Ca$_{16}$Bi$_{31}$AsO$_{64}$ (Cm, no. 8) by r2SCAN+rVV10 (remark: with spin-orbit coupling) => E$_{hull}$ (compound itself excluded from the hull) 47 meV per atom